Q: What does r²SCAN give for In5IrTh (P4/mmm)?
A: The L* is 79, the a* is 1, the b* (CIELAB color) is 1 and the C* is 1.

Q: What does HSE06 give for Mg10PtBi4 (I4/m)?
A: The computed min. direct gap is 0.65 eV, the computed band gap in the presence of spin-orbit coupling is 0.18 eV and the computed minimum direct band gap with spin-orbit coupling is 0.18 eV.